First-principles data

Q: What does r2SCAN meta-GGA give for MgAgAu2 [Pmmn, No. 59]?
A: The bandgap calculated with spin–orbit coupling (SOC) is 0.00 eV.

Task: estimate the r2SCAN meta-GGA result for Ta3Mo [P21/m].
Answer: bandgap calculated with spin–orbit coupling (SOC) 0.00 eV

Task: estimate the HSE06 hybrid DFT result for Au6InSb [I4/mmm, No. 139].
Answer: bandgap calculated with spin–orbit coupling (SOC) 0.00 eV

Q: What does r2SCAN meta-GGA give for Ba3Pd3Pt [C2/m, No. 12]?
A: The bandgap calculated with spin–orbit coupling (SOC) is 0.00 eV.